Computed values

Crystal & System & Theory & Largest H-Sn-N angle [degrees] \\
\hline
gaseous SnH3(hmds)⁻ & doublet, anion of: (bis(trimethylsilyl)amido)trihydridotin & ωB97X-D3(BJ) & 163 \\